AgCNS (space group Pnnm, #58) was studied in PET-OMat-S (machine-learned potential), where its enthalpy of formation equals 0.16 eV/atom. When AgCNS (C2/c) is measured, the formation enthalpy is 87.91 kJ/mol.